| Formula | System | Method | Remark | Size of the vacuum-level shift from one face to the other [eV] |
|---|---|---|---|---|
| substrate-free Hf0.5Zr0.5O2 film with a thickness of 6 cation layers, cut parallel to the (010) plane of the polar Pca21 crystal | c-axis polarization, alternating hafnium and zirconium planes, NH3 uptake of 1 per 27 Å² per side | LDA on r²SCAN+rVV10 geometries | not checked against measurements; sensitive to the arrangement of H | 0.00 |
| substrate-free ZrO2 film with a thickness of 6 cation layers, cut parallel to the (010) plane of the polar Pca21 crystal | polar axis: c, adsorbed NH3: 1 per face, cell area: 27 Å² | LDA on r²SCAN+rVV10 geometries | not checked against measurements; sensitive to the arrangement of H | 0.00 |